First-principles data

* Li3CoO4 [Cmmm]: AM05+SOC (remark: not the ground state) computed energy band gap 0.00 eV
* Na$_2$InNbO$_4$ (sodium indium niobium oxide) [I$\bar{4}$2m, no. 121]: DD-RSH-CAM computed energy band gap 4.54 eV